{"formula": "La₃CCl₃", "sg": "I4₁32", "xc": "r2SCAN meta-GGA", "mean atomic volume [Å³/atom]": 26}